We ran r²SCAN+rVV10 on TiSi2 (010) (Fddd) on top of TiSi (001) and found that its work of separation is 2.46 J/m2, its minimum interfacial distance is 2.26 angstrom and its contact potential difference Φ(TiSi2) − Φ(TiSi) is 0.511 eV.
We ran r²SCAN+rVV10 on an Al (001) coating on SrF2 (110) (remark: this method failed a lab check: a work of adhesion's change between two substrates) and found that its work of separation is 0.490 J/m2, its work of adhesion (capped at twice the metal surface energy) is 0.491 J/m2 and its contact angle (CA) is 126 deg.
When HoS (100) on top of AlGaAs2 (100) [zincblende (110)] is calculated with r²SCAN+rVV10 (remark: this method failed a lab check: work of separation), the work of separation is 1.23 J/m2.
We ran r²SCAN+rVV10 on Nb3Si2 (100) on top of TiN (100) and found that its work of separation is 2.57 J/m2, its minimum interfacial distance is 2.09 angstrom and its contact potential difference Φ(Nb3Si2) − Φ(TiN) is 0.570 eV.
When P3121 Se(10-10) on R-3m Ba3P2O8(0001) is calculated with r²SCAN+rVV10, the work of separation is 0.345 J/m2, the minimum interfacial distance is 2.96 angstrom and the dipole-induced potential shift at the interface is 0.860 eV.
We ran r²SCAN+rVV10 on R-3m Sr2NI(0001) on P63/mmc MoTe2(0001) and found that its work of separation is 0.159 J/m2, its minimum interfacial distance is 3.89 angstrom and its dipole-induced potential shift at the interface is -0.0942 eV.
We ran r²SCAN+rVV10 on Cu3Sn (100) on top of Zr (0001) and found that its work of separation is 3.44 J/m2, its minimum interfacial distance is 2.72 angstrom and its contact potential difference Φ(Cu3Sn) − Φ(Zr) is 0.327 eV.
We ran r²SCAN+rVV10 on MgSe (100) on top of CaUO4 (01-12) and found that its work of separation is 0.602 J/m2, its minimum interfacial distance is 2.05 angstrom and its dipole-induced potential shift at the interface is 0.515 eV.
We ran r²SCAN+rVV10 on SrZn2As2 (10-11) on top of SrN6 (011) and found that its work of separation is 0.352 J/m2, its minimum interfacial distance is 2.22 angstrom and its dipole-induced potential shift at the interface is 0.309 eV.
When Hf5Si3 (10-10) on top of Al (110) is calculated with r²SCAN+rVV10, the work of separation is 3.27 J/m2, the minimum interfacial distance is 2.53 angstrom and the contact potential difference Φ(Hf5Si3) − Φ(Al) is -0.545 eV.
We ran r²SCAN+rVV10 on NiS (11-20) on top of cubic TaN (100) and found that its work of separation is 1.93 J/m2 and its minimum interfacial distance is 1.95 angstrom.
We ran r²SCAN+rVV10 on Ti2O3 (0001) on top of ZnTe (111)B (remark: this method failed a lab check: work of separation) and found that its work of separation is 1.34 J/m2.
When a RuAl (110) coating on Li-ended LiAlO2 (101) is calculated with r²SCAN+rVV10 (remark: this method failed a lab check: a work of adhesion's change between two substrates), the work of separation is 0.860 J/m2, the work of adhesion (capped at twice the metal surface energy) is 0.863 J/m2 and the contact angle (CA) is 133 deg.
We ran r²SCAN+rVV10 on F-43m GaSb(110) on F-43m InAs(110), fit 2 and found that its work of separation is 0.802 J/m2, its minimum interfacial distance is 2.49 angstrom and its dipole-induced potential shift at the interface is 0.0284 eV.
We ran r²SCAN+rVV10 on Fm-3m Cu(100) on Pna21 CdP2(010), fit 3 (remark: this method failed a lab check: work of separation) and found that its work of separation is 1.62 J/m2.
When CuAl (11-2) on top of t-ZrO2 (100), coincidence cell 2 is calculated with r²SCAN+rVV10 (remark: this method failed a lab check: work of separation), the work of separation is 1.50 J/m2.